compound, space group, system, theory, result, measured
hexagonal CrV₂B₆, P6/mmm, NM calculation, r²SCAN, computed bandgap 0.00 eV, -
Pd2Cu3Hg2, Cmmm, -, r²SCAN, volumetric mass density 12.31 g cm⁻³; energy relative to the most stable decomposition products 54 meV per atom; E_coh per atom 3.05 eV/atom; total DOS at the Fermi energy 0.32 per eV per atom, -
triclinic ordered Hf₀.₈₇₅Zr₀.₁₂₅O₂, P1, -, r²SCAN, bulk elastic modulus 220 GPa, -
rhombohedral Co₃Si₅, R3̄m, -, r²SCAN, shear modulus 106 GPa; Young's modulus E 272 GPa, -
tetragonal manganous fluoride, I4₁/amd, -, r2SCAN+U, formation energy from the elements -2.92 eV/atom, MnF2 (P42/mnm): formation enthalpy = -2.75 eV/atom (298 K)
tetragonal AlPd₅CsS₂, P4/mmm, -, r²SCAN, bulk elastic modulus 65 GPa, -
rhombohedral ordered Sn₀.₅Ge₈.₅As, R3m, -, r2SCAN+rVV10, computed bandgap 0.10 eV, -
cubic AlVIr₂, Fm3̄m, -, r²SCAN, volumetric mass density 13.85 g cm⁻³; energy relative to the most stable decomposition products 118 meV per atom; E_coh per atom 6.32 eV/atom; total DOS at the Fermi energy 0.53 per eV per atom, -